First-principles data

| Formula | Symmetry | System | Functional | Remark | Result |
|---|---|---|---|---|---|
| ordered In2S1.5Se1.5 | Pm, no. 6 | 2D slab, 2L | r2SCAN+D3(BJ) | doubtful | E_vac − E_VBM 4.45 eV |
| (100)-oriented MoPd7 surface | I4/mmm, no. 139 | 7.8 Å thick layer | DFT-r2SCAN | - | workfunction 4.88 eV |